First-principles data

Within SevenNet-l3i5 (machine-learned potential), a neutral Sn vacancy (site 2 of 2) in Sn3Si4Ge7 (I-4m2) (28-atom cell, from the pure elements) is found to have a formation energy of 1.84 eV.

A neutral Ga-on-Mg antisite in inverse spinel MgGa2O4 (Imma) (28-atom cell, from the pure elements) was studied in r²SCAN+D3(BJ) (remark: doubtful: it includes the strain energy of another functional's geometry), where its formation energy equals 3.97 eV.

The neutral vacancy (Vac_Se) in Se (P3_121) (27-atom cell, from the pure elements) was studied in SevenNet-l3i5 (machine-learned potential) (remark: doubtful: it includes the strain energy of another functional's geometry), where its formation energy equals 0.63 eV.

Within PET-MAD-S 1.6+D3(BJ) (machine-learned potential), a neutral F interstitial (F_i) in Bi2Se3 (bismuth selenide) (Pnma) (40-atom cell, Bi-rich) is found to have a formation energy of -2.80 eV.

A neutral Hf vacancy defect (Vac_Hf) (15-fold site) in intermetallic Hf5Ga3 (P6_3/mcm) (32-atom cell, Ga-rich) was studied in MACE-MPA-0 (machine-learned potential), where its formation energy equals 2.37 eV.

A neutral Ba vacancy defect (Vac_Ba) in Ba2TiSnO6 (barium titanium tin oxide) (Amm2) (30-atom cell, from the pure elements) was studied in DFT-PBE (remark: doubtful: it includes the strain energy of another functional's geometry), where its formation energy equals 8.46 eV.

Within DFT (LDA), a neutral Mg vacancy in MgMnTi2O6 (R3) (40-atom cell, from the pure elements) (remark: doubtful: it includes the strain energy of another functional's geometry) is found to have a formation energy of 4.65 eV.

A neutral Se interstitial (Se_i) in HfZr3SSe7 (P3m1) (36-atom cell, from the pure elements) was studied in PBE+D3(BJ), where its formation energy equals 1.38 eV.

Within SevenNet-0 (machine-learned potential), a neutral Ni-on-S antisite defect (Ni_S) in Ni2TlS2 (nickel thallium sulfide) (I4/mmm) (25-atom cell, from the pure elements) is found to have a formation energy of 1.60 eV.

A neutral Zr-on-Fe antisite defect (Zr_Fe) (9-fold site) in Zr3Fe4Sb2 (zirconium iron antimonide) (P31m) (27-atom cell, from the pure elements) was studied in SevenNet-0 (machine-learned potential), where its formation energy equals 0.92 eV.

Within DFT-PBE, a neutral Hf vacancy defect (Vac_Hf) in TaNb2HfC3 (tantalum niobium hafnium carbide) (R3m) (28-atom cell, from the pure elements) is found to have a formation energy of 3.83 eV.

Within SevenNet-l3i5 (machine-learned potential), a neutral H interstitial (H_i) in NbC (niobium carbide) (F-43m) (32-atom cell, C-rich) is found to have a formation energy of -0.07 eV.

Within DFT-PBEsol, a neutral O vacancy defect (Vac_O) (site 9 of 9) in La5YO9 (lanthanum yttrium oxide) (Cm) (30-atom cell, from the pure elements) is found to have a formation energy of 6.48 eV.

Within DFT (LDA), a neutral Fe-on-Ni antisite (next to 4 Ni and 8 Pt) in FePt4Ni3 (P-4m2) (32-atom cell, from the pure elements) is found to have a formation energy of -0.15 eV.

Within DFT-PBE, a neutral Si-on-Pb antisite (next to 1 Si) in a sheet of Pb3SiC2 (24-atom cell, from the pure elements) (remark: doubtful: it includes the strain energy of another functional's geometry) is found to have a formation energy of 0.81 eV.

Within DFT-r2SCAN, a neutral Al vacancy defect (Vac_Al) (site 5 of 5) in ordered W0.5Mo0.5Al5 (P312) (36-atom cell, from the pure elements) (remark: doubtful: it includes the strain energy of another functional's geometry) is found to have a formation energy of 2.17 eV.

A neutral C vacancy defect (Vac_C) in Nb2GaC MAX phase (P6_3/mmc) (32-atom cell, from the pure elements) was studied in MACE-MPA-0 (machine-learned potential), where its formation energy equals 2.36 eV.

Within DFT-r2SCAN, a neutral Ga vacancy defect (Vac_Ga) (next to 4 As) in Ga2AlAs2Sb (Imm2) (30-atom cell, from the pure elements) is found to have a formation energy of 3.58 eV.

Within PBE+D3(BJ), a neutral Ge vacancy defect (Vac_Ge) (site 1 of 3) in SnGe3Si2N8 (Pm) (28-atom cell, from the pure elements) (remark: doubtful: it includes the strain energy of another functional's geometry) is found to have a formation energy of 8.81 eV.

A neutral O vacancy (3-fold site) in Sr3As2O8 (R-3m) (52-atom cell, from the pure elements) was studied in DFT-PBE, where its formation energy equals 2.68 eV.

Within MACE-MPA-0 (machine-learned potential), a neutral Ti vacancy defect (Vac_Ti) (site 1 of 3) in TaTi3Si4 (tantalum titanium silicide) (Pmmm) (32-atom cell, from the pure elements) is found to have a formation energy of 1.43 eV.

A neutral Si vacancy defect (Vac_Si) (next to 3 Co, 1 Ni and 6 Si) in TiCo2NiSi5 (titanium cobalt nickel silicide) (Imm2) (36-atom cell, from the pure elements) was studied in PET-OMAD-S (machine-learned potential), where its formation energy equals 2.60 eV.

A neutral Te vacancy defect (Vac_Te) (6-fold site) in rhombohedral Sb2Te3 (R-3m) (35-atom cell, Sb-rich) was studied in PBE+D3(BJ), where its formation energy equals 1.76 eV.

A neutral N-on-As antisite defect (N_As) (next to 4 In) in In2GaNAs2 (P3m1) (24-atom cell, from the pure elements) was studied in DFT-PBEsol, where its formation energy equals 0.25 eV.

A neutral S vacancy (site 4 of 4) in Sn4S5Se2Te (Cm) (24-atom cell, from the pure elements) was studied in r²SCAN+D3(BJ)-ATM (remark: doubtful: it includes the strain energy of another functional's geometry), where its formation energy equals 1.72 eV.

A neutral Ca vacancy defect (Vac_Ca) (next to 3 O and 3 S) in Ca6O4SeS (P-3m1) (36-atom cell, from the pure elements) was studied in DFT-PBEsol, where its formation energy equals 5.44 eV.

A neutral Sc-on-In antisite defect (Sc_In) in InScO3 (indium scandium oxide) (R32) (40-atom cell, from the pure elements) was studied in DFT-PBEsol, where its formation energy equals -4.98 eV.

Within MACE-MPA-0 (machine-learned potential), a neutral O interstitial (O_i) in ScIn2Al3N6 (scandium indium aluminum nitride) (P3m1) (36-atom cell, from the pure elements) is found to have a formation energy of -1.10 eV.

Within TPSS, a neutral Li interstitial (Li_i) in YNbO4 (yttrium niobium oxide) (P2_1) (24-atom cell, from the pure elements) (remark: doubtful: it includes the strain energy of another functional's geometry) is found to have a formation energy of -0.21 eV.

A neutral Pd-on-Si antisite defect (Pd_Si) (next to 2 Ni, 2 Pd and 5 Ru) in Ru4PdNi3Si4 (ruthenium palladium nickel silicide) (Pm) (24-atom cell, from the pure elements) was studied in rev-vdW-DF2 (remark: doubtful: it includes the strain energy of another functional's geometry), where its formation energy equals 2.72 eV.

A neutral O vacancy defect (Vac_O) (site 4 of 8) in ordered Mg0.25Zn0.75O (P3m1) (48-atom cell, from the pure elements) was studied in MACE-MPA-0 (machine-learned potential), where its formation energy equals 5.88 eV.

A neutral Ni vacancy defect (Vac_Ni) in CoNi2Si6 (cobalt nickel silicide) (Immm) (36-atom cell, from the pure elements) was studied in PET-OMat-S (machine-learned potential), where its formation energy equals 2.48 eV.